Calculated properties

At the DFT (PBEsol) level, RuRh2Al4 in No. 65 shows a lowest ω_opt(Γ) (< 0 if imaginary) of 98.10 1/cm, a λ_ep of 0.301 and a conduction-electron mean free path at 300 K of 10.87 nm.
According to DFT (r2SCAN), Hf2O in P-3m1 (on the lattice of Ti2O) has a D(E) averaged from about 0.2 eV below to about 0.2 eV above E_F of 0.182 states/eV per atom, an average Fermi velocity of 7.530 10⁵ m/s, a Drude plasma energy ħω_p averaged over directions of 4.949 eV, a free-carrier plasma energy in the ab plane of 4.211 eV, a bare c-axis plasma frequency ω_p,c of 6.166 eV and an orientationally averaged ρλ figure of merit of 16.20 10⁻¹⁶ Ω m².
At the SCAN+rVV10 level, B7N4Sb3 in I-4m2 shows a theoretical band gap of 0.00 eV.
According to rVV10, LaIn2SbTe6 in Pm has a theoretical band gap of 0.61 eV.